r²SCAN+D3(BJ) gives a Zr substitutional on Sn (Zr$_\text{Sn}$) in ordered Sn$_{0.25}$Ge$_{0.75}$O$_{2}$ [P2/m] (1 in 4) a substitution energy E$_{sub}$ of -4.88 eV.

SOGGA gives a Ga substitutional on Si (Ga$_\text{Si}$) in niobium cobalt silicide NbCoSi [P4/nmm] (1 in 8) (remark: doubtful: it includes the strain energy of another functional's geometry) a substitution energy E$_{sub}$ of 1.44 eV.

HSE gives a P substitutional on Se (P$_\text{Se}$) (site 2 of 2) in a sheet of ordered MoS$_{0.5}$SeTe$_{0.5}$ (1 in 12) (remark: doubtful: it includes the strain energy of another functional's geometry) a substitution energy E$_{sub}$ of 1.53 eV.

r²SCAN gives a Pt substitutional on Zn (Pt$_\text{Zn}$) (site 2 of 2) in zinc diarsenide (ZnAs$_{2}$) [P2$_{1}$/c] (1 in 8) a substitution energy E$_{sub}$ of 0.77 eV.

LDA predicts that a Ru substitutional on Pb (Ru$_\text{Pb}$) in rock-salt lead(II) selenide [Fm-3m] (1 in 16) (remark: doubtful: it includes the strain energy of another functional's geometry) has a substitution energy E$_{sub}$ of 3.43 eV.

GGA-PBEsol gives Sn substituting for S in orthorhombic AgCNS [Pnnm] (1 in 8) a substitution energy E$_{sub}$ of 1.97 eV.

r²SCAN predicts that an As substitutional on Sn (As$_\text{Sn}$) in barium gallium tin hydride BaGaSnH [P3m1] (1 in 9) (remark: doubtful) has a substitution energy E$_{sub}$ of -0.26 eV.

r²SCAN predicts that a Se substitutional on Te (Se$_\text{Te}$) in kotulskite (palladium monotelluride) [P6$_{3}$/mmc] (1 in 16) has a substitution energy E$_{sub}$ of 0.21 eV.

PET-OMat-S (machine-learned potential) gives a Na substitutional on Ba (Na$_\text{Ba}$) in barium tin oxide (BaSnO$_{3}$) [Imma] (1 in 6) (remark: doubtful) a substitution energy E$_{sub}$ of 4.55 eV.

optB88-vdW gives a Mg substitutional on Sn (Mg$_\text{Sn}$) in D019 SnTi$_{3}$ (1 in 6) a substitution energy E$_{sub}$ of 1.60 eV.

LDA gives a Te substitutional on Sb (Te$_\text{Sb}$) in Sr$_{2}$SbBr [R-3m] (1 in 7) (remark: doubtful: it includes the strain energy of another functional's geometry) a substitution energy E$_{sub}$ of -1.09 eV.

HSE predicts that an I substitutional on Te (I$_\text{Te}$) (site 1 of 3) in Hg$_{6}$SSe$_{2}$Te$_{3}$ [P1] (1 in 9) has a substitution energy E$_{sub}$ of 0.09 eV.

HSE gives a Ta substitutional on Y (Ta$_\text{Y}$) in B2 InY [Pm-3m] (1 in 16) (remark: doubtful: it includes the strain energy of another functional's geometry) a substitution energy E$_{sub}$ of 3.12 eV.

OFR2 gives a Bi substitutional on Cu (Bi$_\text{Cu}$) in rhombohedral CuLaO$_{3}$ (1 in 8) (remark: doubtful: it includes the strain energy of another functional's geometry) a substitution energy E$_{sub}$ of 0.09 eV.

r²SCAN gives Ga substituting for Ge in CaYAuGe [F-43m] (1 in 8) a substitution energy E$_{sub}$ of 0.21 eV.

HSE gives Mn substituting for Ru (6-fold site) in Sc4Ru7Ge6 [Im-3m] (1 in 14) a substitution energy E$_{sub}$ of 0.91 eV.

rVV10 predicts that a Pb substitutional on Ti (Pb$_\text{Ti}$) (site 4 of 4) in hafnium titanium niobium nitride HfTi$_{4}$NbN$_{6}$ [Pm] (1 in 8) (remark: doubtful: it includes the strain energy of another functional's geometry) has a substitution energy E$_{sub}$ of 7.66 eV.

PET-OMAD-S (machine-learned potential) gives a P substitutional on S (P$_\text{S}$) (site 2 of 4) in a sheet of Mo$_{3}$TaS$_{4}$Se$_{4}$ (1 in 12) a substitution energy E$_{sub}$ of 1.37 eV.

OFR2 gives a Ge substitutional on As (Ge$_\text{As}$) in Al$_{2}$InAs$_{2}$Sb [I-4m2] (1 in 10) (remark: doubtful: it includes the strain energy of another functional's geometry) a substitution energy E$_{sub}$ of 1.41 eV.

r²SCAN+SOC predicts that a Nb substitutional on Sc (Nb$_\text{Sc}$) in ScCuGa$_{2}$ intermetallic [P4/mmm] (1 in 8) has a substitution energy E$_{sub}$ of 0.38 eV.

GGA-PBEsol gives a Zr substitutional on In (Zr$_\text{In}$) (next to 2 S and 2 Se) in In$_{5}$AgS$_{4}$Se$_{4}$ [P-42m] (1 in 10) a substitution energy E$_{sub}$ of -1.05 eV.

OFR2 predicts that a La substitutional on Ba (La$_\text{Ba}$) in barium platinum silicide BaPt$_{4}$Si$_{4}$ [I4/m] (1 in 4) (remark: doubtful: it includes the strain energy of another functional's geometry) has a substitution energy E$_{sub}$ of 0.04 eV.

GGA-PBEsol predicts that a B substitutional on C (B$_\text{C}$) (next to 3 V and 3 Zr) in zirconium vanadium indium carbide Zr$_{3}$VIn$_{2}$C$_{2}$ [P3m1] (1 in 8) has a substitution energy E$_{sub}$ of 0.65 eV.

r²SCAN predicts that P substituting for N in CuNO3 [R-3c] (1 in 8) (remark: doubtful) has a substitution energy E$_{sub}$ of -5.54 eV.

r²SCAN predicts that a P substitutional on Te (P$_\text{Te}$) (site 2 of 2) in ordered ZnS$_{0.2}$Te$_{0.8}$ [Cm] (1 in 12) (remark: doubtful) has a substitution energy E$_{sub}$ of 1.16 eV.

r²SCAN predicts that a P substitutional on Si (P$_\text{Si}$) (site 5 of 6) in Sn$_{2}$Ge$_{2}$Si$_{3}$ [P1] (1 in 12) (remark: doubtful) has a substitution energy E$_{sub}$ of 0.26 eV.

r²SCAN+rVV10 gives an As substitutional on Se (As$_\text{Se}$) in ordered PbS$_{0.75}$Se$_{0.25}$ [Pmmm] (1 in 4) (remark: doubtful: it includes the strain energy of another functional's geometry) a substitution energy E$_{sub}$ of 1.75 eV.

HSE gives a Ga substitutional on Ge (Ga$_\text{Ge}$) in Ti$_{2}$GeO$_{6}$ [C2/c] (1 in 4) (remark: doubtful: it includes the strain energy of another functional's geometry) a substitution energy E$_{sub}$ of 2.84 eV.

r²SCAN+D3(BJ)-ATM predicts that Mg substituting for Ca (site 3 of 3) in SrCa3Cu4 [P3m1] (1 in 12) has a substitution energy E$_{sub}$ of 0.58 eV.

GGA-PBEsol gives a Pb substitutional on In (Pb$_\text{In}$) in AuAg$_{2}$In intermetallic [P4/mmm] (1 in 8) a substitution energy E$_{sub}$ of 0.73 eV.

GGA-PBEsol gives a Sc substitutional on In (Sc$_\text{In}$) in magnesium silver indium telluride Mg$_{2}$AgInTe$_{4}$ [I-42m] (1 in 5) a substitution energy E$_{sub}$ of -1.50 eV.

PET-OMat-S (machine-learned potential) predicts that an Ir substitutional on W (Ir$_\text{W}$) in hafnium tungsten silicide HfWSi [Pnma] (1 in 8) has a substitution energy E$_{sub}$ of -0.48 eV.